Simulation summary

Within DFT-r2SCAN, Y2IrGe2 (No. 127) is found to have an ε2^inter(0.5 eV) of 29, an ε2^inter(0.75 eV) of 20, an ε2^inter(1 eV) of 19, an ε2^inter(1.25 eV) of 12, an ε2^inter(1.5 eV) of 11 and an ε2^inter(2 eV) of 13. EuMnRhGe2 (No. 119) was studied in DFT-r2SCAN, where its total magnetic moment per atom equals 0.0 μB per atom. CaSn2Bi (No. 123) was studied in r2SCAN+rVV10, where its compression modulus equals 50 GPa. Within r2SCAN shifted to the HSE06 gap, SrZrO3 (Cmcm) is found to have a long-wavelength refractive index of 1.98, a high-frequency dielectric constant ε∞ of 3.94, a n(589 nm) of 2.02, a Δn (long-wavelength limit) of 0.011, a birefringence value (Δn) at λ = 589 nm of 0.011 and an Abbe no. of 37. Within r2SCAN shifted to the HSE06 gap, Ca5CrN5 (Pbcm) is found to have an a-axis refractive index at 589 nm of 1.98, a RI at 589 nm (along b) of 2.26 and a nc(589 nm) of 1.86. Within r2SCAN+rVV10, Cs2Ag2Se3 (No. 15) is found to have an average volume per atom of 31 Å3/atom. SnV3O9 (No. 9) was studied in r2SCAN+U, where its mean Bader basin volume V_Bader of Sn equals 9.8 Å^3, its mean Bader basin volume V_Bader of V equals 8.0 Å^3 and its mean Bader basin volume V_Bader of O equals 18.0 Å^3. Within DFT-r2SCAN, Ba2Sc2O5 (No. 46) is found to have an average electron effective mass of 0.82 m₀. Y4In3Ga (No. 123) was studied in DFT-r2SCAN, where its mean Bader basin volume V_Bader of Y equals 18.3 Å^3, its mean Bader basin volume V_Bader of In equals 33.8 Å^3 and its mean Bader basin volume V_Bader of Ga equals 29.5 Å^3. CeIr5 (No. 191) was studied in DFT-r2SCAN, where its magnitude of ms(Ce) with SOC equals 0.20 μ_B and its total spin magnetic moment with spin-orbit coupling equals 0.21 μB per formula unit. Within r2SCAN with spin–orbit coupling, Ba3Si2P4 (No. 15) is found to have an energy separation of the spin-split valence bands of 0.00 meV, a spin-splitting coefficient αVB of 0.00 eV Å, a spin-orbit-induced spin splitting in the conduction band of 0.00 meV and a conduction-band spin-splitting coefficient α of 0.00 eV Å. Within DFT-r2SCAN, Mn2FeAl (No. 47) is found to have a formation energy from the elements of -0.2 eV per atom.